First-principles data

[HSE06] oxygen vacancy near the HfSiO₄/Si(001) interface, 0.7 Å into the amorphous HfSiO4 from interface 2, the lower (001) face of Si against HfSiO4, at a site bonded to 2 Hf + 1 Si, Fermi level at the VBM of Si, against O2 molecules (remark: one site in one model; not converged with the cell's size; a lower structure may be missing; not checked against measurements): formation energy for a defect charge of +2 = 5.14 eV
[RPBE//rev-vdW-DF2] Ir(cod) adsorbed on Ir(100), cod: 1,5-cyclooctadiene (remark: the same calculation in rev-vdW-DF2 missed its lab check): E_form (ref. Ir(s), CH₄(g), H₂(g)) = 8.03 eV
[optB88-vdW//rev-vdW-DF2] adsorbed Co(CH₃N(CH₃)CH₂CHN(CH₃)CH₃)Cl₂ on the (0001) surface of cobalt (remark: the same calculation in rev-vdW-DF2 missed its lab check; some starts fell apart, so it may be short-lived): formation energy relative to Co(s), CH₄(g), NH₃(g), HCl(g) and H₂(g) = 3.14 eV
[HISS] As vacancy near the Al₂O₃/Ga-terminated GaAs(001) interface, 1.7 Å into the GaAs from interface 1, the upper cation-terminated (001) face of GaAs against Al2O3, at a site bonded to 4 Ga, Fermi level at the VBM of GaAs, against grey As (remark: one site in one model; the defect moves or rebonds away from this site; includes a wider rearrangement of the stack; not converged with the cell's size; not checked against measurements): formation energy for a defect charge of +3 = 2.86 eV, formation energy for a defect charge of +2 = 2.44 eV
[HISS] N replacing O near the interface of SiO₂ on the polar Al₀.₂₅Ga₀.₇₅N surfaces, 5.5 Å into the amorphous SiO2 from interface 2, the N face, (000-1), of Al0.25Ga0.75N against SiO2, at a site bonded to 2 Si, Fermi level at the VBM of Al0.25Ga0.75N, against N2 molecules and O2 molecules (remark: one site in one model; its depth differs with its charge; not checked against measurements): formation energy for a defect charge of -1 = 8.93 eV
[r2SCAN+rVV10//rev-vdW-DF2] adsorbed CNH on the Al-terminated ZrAl₃(110) slab in the D0₂₃ structure (remark: the same calculation in rev-vdW-DF2 missed its lab check): formation energy referenced to gas-phase CH₄, NH₃ and H₂ = 2.31 eV
[r2SCAN+rVV10//rev-vdW-DF2] SiBrCl₂ adsorbed on a Si-terminated ZrSi₂(021) slab (axes c < a < b) (remark: the same calculation in rev-vdW-DF2 missed its lab check): formation energy referenced to gas-phase HCl, SiH₄, HBr and H₂ = -3.71 eV
[rev-vdW-DF2] SiH₃SiH₂_ad on the Si termination of tetragonal WSi₂(112) already bearing F adatoms at an areal density of 16.9 nm⁻², cell cross-section 1.24 nm^2 (remark: this method missed its lab check on clean surfaces; the surface itself rearranges; the layer rearranges into a lower form than its reference; may include a further rebuilding of the surface): formation energy w.r.t. SiH₄(g) + H₂(g) = 0.49 eV, change in adsorbate binding energy from the clean surface (positive = weakened, negative = strengthened) = 1.45 eV
[RPBE//rev-vdW-DF2] Rh(cyclo[CCHCHCHCH]) adsorbed on Al/Rh-terminated RhAl(110) precovered with 2.0 Al(CH3) per nm², cell cross-section 1.01 nm^2 (remark: the same calculation in rev-vdW-DF2 missed its lab check on clean surfaces; an adsorbed state may be short-lived): E_form (ref. Rh(s), CH₄(g), H₂(g)) = 6.60 eV, change in adsorbate binding energy from the clean surface (positive = weakened, negative = strengthened) = -0.90 eV
[HISS] Si on C's site near the interface of nitrided SiO2 on the polar faces of 4H-SiC, 0.7 Å into the 4H-SiC from interface 1, the Si face, (0001), of 4H-SiC against nitrided SiO2, at a site bonded to 4 Si, Fermi level at the VBM of 4H-SiC, against Si and graphite (remark: one site in one model; includes a wider rearrangement of the stack; not checked against measurements): formation energy for a defect charge of +2 = 1.43 eV, formation energy for a defect charge of +1 = 1.65 eV, formation energy for a defect charge of 0 = 3.44 eV
[RPBE//rev-vdW-DF2] CCHCHCCO on Pt(111) (remark: the same calculation in rev-vdW-DF2 missed its lab check): formation energy referenced to gas-phase CH₄, H₂O and H₂ = 7.78 eV
[HSE06] oxygen interstitial (O_i) in amorphous In-Zn oxide with In:Zn = 1:5, site mean, EF set to the CBM, μ = ½E(O₂) (remark: a learned potential made the glass; not checked against measurements, and a related check on crystals missed): energy of formation for charge state -2 = -0.68 eV
[RPBE//rev-vdW-DF2] adsorbed cyclo[C(CH₃)CH₂CH₂CH₂CH₂] on ScSi(010) with Sc/Si termination (lattice axes ordered c < a < b) (remark: the same calculation in rev-vdW-DF2 missed its lab check): formation energy w.r.t. CH₄(g) + H₂(g) = 5.70 eV
[optB88-vdW//rev-vdW-DF2] atomic H on CH₂CHCH₂-precovered Mo(321) (2.7 CH₂CHCH₂/nm²), cell cross-section 1.11 nm^2 (remark: the same calculation in rev-vdW-DF2 missed its lab check on clean surfaces): energy of formation from H₂(g) = -0.69 eV, change in adsorbate binding energy from the clean surface (positive = weakened, negative = strengthened) = 0.07 eV
[rev-vdW-DF2] CH₂C(CH₂)N on Al-terminated NiAl(100) (remark: this method missed its lab check): formation energy referenced to gas-phase CH₄, NH₃ and H₂ = 0.67 eV
[optB88-vdW//rev-vdW-DF2] H* on Si-terminated MnP-type RhSi(011), axes b < a < c, pre-covered by 8.8 Cl/nm², cell cross-section 1.58 nm^2 (remark: the same calculation in rev-vdW-DF2 missed its lab check on clean surfaces): energy of formation from H₂(g) = -0.28 eV, change in adsorbate binding energy from the clean surface (positive = weakened, negative = strengthened) = 0.03 eV